First-principles data

a Si dangling bond (backed by three C) near the interface of SiO2 on 4H-SiC(11-20) (0.8 Å into the 4H-SiC from interface 1, total charge 0, reaction: Si-H + H′2 → Si-H′ + HH′) was studied in HISS + transition-state theory with a kT/h prefactor (remark: one path at one site in one model; an end point may not be fully relaxed; the same calculation in HSE06 missed its lab check), where its log10 of the zero-point-corrected forward rate per second (at 125 °C) equals -22.6 and its log10 of the zero-point-corrected forward rate per second (at 400 °C) equals -7.9.